{"formula": "Fe adatom on Ag(100)", "xc": "r2SCAN+rVV10", "nearest-neighbour distance to Ag at the preferred adsorption site [Å]": 2.60, "height above the topmost atom of the clean surface at the most stable adsorption site [Å]": 1.55, "Bader partial charge at the energetically preferred site [e]": 0.37, "absolute value of the Hirshfeld-projected spin moment on the adatom, most stable site [Bohr magnetons]": 3.41}